Q: What does DFT (r2SCAN) give for CaAuSb (#186)?
A: The shear modulus μ is 29 GPa and the tensile modulus is 72 GPa.

Task: estimate the DFT (r2SCAN) result for SrCu2Cd2 (#12).
Answer: shear modulus μ 24 GPa and tensile modulus 61 GPa

Task: estimate the DFT (r2SCAN) result for Ca3CrN3 (#63).
Answer: shear modulus μ 55 GPa and tensile modulus 139 GPa

Task: estimate the r2SCAN+rVV10 result for BiIn3Te2 (I4/mmm).
Answer: shear modulus μ 23 GPa and tensile modulus 60 GPa